Q: What does HSE06-D3(BJ)//r²SCAN+rVV10 give for the reaction O-H* + Ti(C5Me5)(OMe)3 → O-Ti(C5Me5)(OMe)2* + MeOH (first ligand exchange) on α-cristobalite SiO2(101) surface with 4.9 single silanol groups/nm² (computational cell spanning 1.63 nm^2)?
A: The lowest unoccupied level of the slab (after the step, with any gaseous product gone, relative to vacuum) is -1.29 eV.